Computed values

TiHf4S10 (#164) was studied in HSE06+D3(BJ), where its calculated widest gap near the Fermi level equals 1.276 eV and its calculated gap between filled and empty levels equals 1.276 eV.

Within LDA, Si incorporated on the P sublattice in In4N2PAs (#25) (1 in 4) is found to have a calculated gap between filled and empty levels of 0.000 eV.